rev-vdW-DF2 predicts that Al(CH3)3 on CH3-precovered Mo(110) (3.6 CH3/nm²) (A = 1.12 nm²) has a shortest adsorbate-to-substrate Al–Mo bond distance of 2.71 Å, a shortest adsorbate-to-substrate C–Mo bond distance of 2.63 Å and a largest Al-C bond length inside the adsorbate of 2.02 Å.